Computed values

Calculations on Ti2RuRh [Fm-3m] with HSEsol yield a density of states within about 0.2 eV of the Fermi level of 0.630 states/eV per atom and a mean Fermi velocity of 5.041 10⁵ m/s. Calculations on SrPt2Hg3 [P6/mmm] with MACE-MPA-0 (machine-learned potential) yield a volume of 23 Å³/atom. Calculations on Ag5Sn [P-62m] with r2SCAN yield an energy of formation of 0.0 eV/atom. With r²SCAN+D3(BJ), we obtain for Al4TeSeS2Br4 [P1] (remark: doubtful) a mean electron mass of 0.48 m_e. Calculations on CrFe2Ni [P4/mmm, No. 123] (P = 2.5 GPa) with r2SCAN (remark: doubtful) yield a density of states within about 0.2 eV of the Fermi level of 0.379 states/eV per atom, a mean Fermi velocity of 3.891 10⁵ m/s, a spin polarisation near the Fermi level of -80.67 % and a largest spin moment on one atom of 3.051 μB. With PBEsol, we obtain for V4ZnAlC2 [P-6m2, No. 187] (using the V4AuAlC2 cell parameters) a resistivity from phonons at 300 K (in the basal plane) of 34.69 μΩ cm, a resistivity from phonons at 300 K (along c) of 82.34 μΩ cm and an electrons' mean free path at 300 K of 4.819 nm. Calculations on KC [P-62m] with HSE06 yield a theoretical band gap of 4.9 eV. With HISS, we obtain for Hf4PtPd [P4/mmm] a lowest optical phonon at the zone centre (negative if imaginary) of 54.15 cm⁻¹. Calculations on Fr4Na4Te3Se [I4mm] (+2% uniaxial strain along [110]) with PBEsol yield a theoretical band gap of 1.6 eV. With MS0, we obtain for MgSrNF [R3m, No. 160] a volume of 18 Å³/atom. Calculations on Au2Al2SSe3 [C2, No. 5] with r2SCAN yield a volume of 24 Å³/atom. With r2SCAN, we obtain for W3Mo6Mn2Cr [Imm2, No. 44] a theoretical band gap of 0.0 eV. Calculations on TiRhAg2 [I4/mmm, No. 139] with LDA yield a density of states within about 0.2 eV of the Fermi level of 0.416 states/eV per atom and a mean Fermi velocity of 4.077 10⁵ m/s. Calculations on W2CSi [Imm2, No. 44] with r2SCAN yield a volume of 13 Å³/atom. Calculations on Ta3Rh5 [Cmmm, No. 65] (biaxial ε∥ = -1.6%, (001) plane) with r2SCAN yield a volume of 15 Å³/atom. With HISS, we obtain for SnP (tin monophosphide) [Cm, No. 8] (remark: doubtful) a theoretical band gap of 0.5 eV.